{"formula": "slab model of the orthorhombic Pca21 ZrO2 (111) surface (free-standing, 5 cation layers)", "case": "ε_biaxial = +3%, bare slab, polar axis ∥ [001]", "xc": "r²SCAN+rVV10", "remark": "not checked against measurements; includes the effect of the field from its faces' net charge", "excess stress per surface in the direction of the 7.39 Å cell edge (positive values tensile) [N/m]": 1.68, "half the slab's total excess 2D stress perpendicular to the 7.39 Å lattice vector (tensile positive) [N/m]": -0.44, "excess shear stress abs(σ12) per slab surface (axis 1 along the 7.39 Å lattice vector) [N/m]": 0.03}